Task: estimate the DFT (r2SCAN) result for Hf8Ti24CuC20S16 in P-3m1.
Answer: magnetic moment 0.00 μB per atom

Q: What does DFT (r2SCAN) give for Nd$_{2}$Te$_{3}$O$_{12}$ in C2/c, no. 15?
A: The density is 6.29 g/cm³ and the energy above competing phases is 45 meV/atom.

Task: estimate the DFT (r2SCAN) result for Cd$_{2}$GeSiAs$_{4}$ in I-42m, no. 121.
Answer: formation energy -0.10 eV per atom

Q: What does DFT (r2SCAN) give for Zn$_{2}$GaSbN$_{4}$ in Pmn2$_{1}$, no. 31?
A: The formation energy is -0.15 eV per atom.

Task: estimate the DFT (r2SCAN) result for YbPtInGa in Cmc2$_{1}$, no. 36.
Answer: magnetic moment 0.00 μB per atom

Task: estimate the DFT (r2SCAN) result for the Sr$_{4}$Sn$_{2}$RuO$_{10}$ (100) surface in P2$_{1}$/c, no. 14.
Answer: work function 2.36 eV

Task: estimate the DFT (r2SCAN) result for Mn6Ni16Si7 in Fm-3m.
Answer: density 7.22 g/cm³, energy above competing phases -41 meV/atom, cohesive energy 4.88 eV/atom and states at Fermi level 0.56 per eV per atom

Q: What does r2SCAN+rVV10 give for Ba$_{3}$Zr$_{2}$S$_{7}$ in C2, no. 5?
A: The magnetic moment is 0.00 μB per atom.

Q: What does hybrid DFT (HSE06) give for Ag$_{4}$SnGe$_{3}$P$_{4}$H$_{12}$I$_{12}$ in P1, no. 1?
A: The density is 3.79 g/cm³ and the energy above competing phases is -4 meV/atom.

Q: What does r2SCAN+rVV10 give for monoclinic MnSb$_{2}$S$_{4}$?
A: The largest atomic moment is 4.31 μB, the magnetisation is 0.00 T and the lead of parallel spins over the best other order is -15 meV per magnetic atom.

Task: estimate the hybrid DFT (HSE06) result for Mg$_{2}$Si$_{5}$C$_{5}$O$_{4}$ in P3m1, no. 156.
Answer: calculated least direct gap 3.43 eV

Q: What does r2SCAN+rVV10 give for K$_{2}$In(HF$_{2}$)S$_{2}$ in C222$_{1}$, no. 20?
A: The calculated band gap is 2.39 eV.

Q: What does DFT (r2SCAN) give for VTcSi$_{4}$ in P6$_{4}$22, no. 181?
A: The density is 5.76 g/cm³, the energy above competing phases is -2 meV/atom and the cohesive energy is 5.43 eV/atom.

Q: What does DFT (r2SCAN) give for the Ti$_{4}$TaO$_{2}$ (10-12) surface in P6$_{3}$/mmc, no. 194 (remark: perhaps lowered by a distortion)?
A: The surface energy is 2.15 J/m².

Task: estimate the DFT (r2SCAN) result for ZnV$_{2}$O$_{4}$(OH)$_{2}$ in Pnma, no. 62.
Answer: bulk modulus 102 GPa

Task: estimate the DFT (r2SCAN) result for a neutral Zn vacancy in MgZnS2 in Pna21 (Zn-rich).
Answer: formation energy 5.18 eV

Q: What does r2SCAN+D4 give for neutral Vac$_\text{Se}$ in GeSe in Pmn2$_{1}$, no. 31?
A: The change of the net moment by a vacancy is 0.00 μB.

Task: estimate the DFT (r2SCAN) result for Nb$_{4}$SeS in P4mm, no. 99.
Answer: formation energy -0.69 eV per atom

Q: What does DFT (r2SCAN) give for CsHf2Ir8Sb2 in P4/mmm?
A: The bulk modulus is 89 GPa.

Q: What does r2SCAN+rVV10 give for the CsSi$_{3}$BP$_{4}$ (001) surface in C2/m, no. 12?
A: The semilocal electron affinity is -0.01 eV and the semilocal ionisation energy is 1.56 eV.

Q: What does DFT (r2SCAN) give for the ThMo$_{6}$Se$_{8}$ (01-12) surface in R-3, no. 148?
A: The surface energy is 0.69 J/m².

Task: estimate the DFT (r2SCAN) result for LaRuSnH in Pnma.
Answer: calculated band gap 0.00 eV

Task: estimate the r2SCAN+rVV10 result for Lu3Pd in Pnma (remark: the magnetic order is undecided).
Answer: magnetic moment 0.12 μB per atom

Q: What does DFT (r2SCAN) give for Dy$_{2}$Ti$_{2}$O$_{7}$ in Fd-3m, no. 227?
A: The mean surface energy of the equilibrium shape is 1.24 J/m², the flatness of the equilibrium shape is 1, the elongation of the equilibrium shape is 1, the sphericity of the equilibrium shape is 0.93 and the formation energy of a 5 nm particle is -3.549 eV per atom.